DFT results

Crystal  Symmetry  Theory  Result
Cd$_{8}$Tl$_{5}$Te$_{5}$F$_{11}$  P$\bar{4}$m2  an estimate of the branch point (r2SCAN+rVV10)  charge neutrality level above the VBM 0.51 eV
Zn0.4375Cd0.5625Se/Cd0.3125Mg0.6875S on Zn0.625Cd0.375Se(001)  -  HSE06 with spin–orbit coupling  CBO (Cd$_{0.3125}$Mg$_{0.6875}$S relative to Zn$_{0.4375}$Cd$_{0.5625}$Se) 0.692 eV; VBO (Zn$_{0.4375}$Cd$_{0.5625}$Se relative to Cd$_{0.3125}$Mg$_{0.6875}$S) 1.07 eV; calculated band gap of Zn$_{0.4375}$Cd$_{0.5625}$Se 1.67 eV; calculated band gap of Cd$_{0.3125}$Mg$_{0.6875}$S 3.43 eV
perovskite CaSnO$_{3}$(100)/SiC(110) [F$\bar{4}$3m] interface  -  r2SCAN+rVV10 with HSE06 band edges  VBO (CaSnO$_{3}$ relative to SiC) -2.41 eV; CBO (CaSnO$_{3}$ relative to SiC) -0.423 eV
Mo2GaN  P63/mmc  r²SCAN  magnetization M 0.0 μB/atom